Calculated properties

Compound & System & Theory & Remark & Isotropic part of the ⁷⁷Se hyperfine interaction [MHz] & b(⁷⁷Se) in A∥ = a + 2b [MHz] \\
\hline
Si & Se_Si–V_Si center, charge 0, spin 1, about C3v symmetry, nucleus: Se with 3 Si at 2.43 Å, part of the defect, 3.71 Å from the atom with the most spin & PBEsol on HSE06 geometries & the ground state is unsure; the isotropic part lacks core polarization; in a test radical the isotropic part was over 25% off the all-electron value & -21.8 & -0.20 \\
ZnO & Se_O, charge +1, spin 1/2, about C1 symmetry, nucleus: Se with 4 Zn at 2.38 to 2.49 Å, part of the defect and with the most spin & DD-PBE0 on HSE06 geometries & the isotropic part lacks core polarization & -71.8 & 296 \\